compound	case	theory	remark	apparent activation barrier, referenced to the gas-phase reactant [eV]
the reaction MoCl5* → MoCl4* + Cl* on Mo(110) precovered with 5.3 NH per nm²	1.12 nm² cell	r2SCAN+rVV10//rev-vdW-DF2	the same calculation in rev-vdW-DF2 missed its lab check on clean surfaces' barriers; the layer rearranges into a higher form than its reference, and a lower one may exist; further bonds break past the saddle	-6.32
reaction Ru(C6H6)(chd)* → Ru(cyclo[CH2CHCHCHCHCH])(C6H6)* + H* on Ru(0001) precovered with 7.5 NH per nm²	1.59 nm² cell, chd: 1,3-cyclohexadiene	optB88-vdW//rev-vdW-DF2	the same calculation in rev-vdW-DF2 missed its lab check on clean surfaces' barriers; any barrier to entering the layer is left out	-0.02
reaction AlH2(Cp)* → AlH2* + (Cp)* on Al-terminated γ-TiAl(110)	-	rev-vdW-DF2	this method missed its lab check	-1.49
Ir(111) surface reaction *Ir(acac)3 → *Ir(acac)2 + *acac	acac: acetylacetonate	RPBE//rev-vdW-DF2	the barrier may be far too high, as the path may not begin at the reactant's lowest pose; DFT didn't follow the whole path	2.80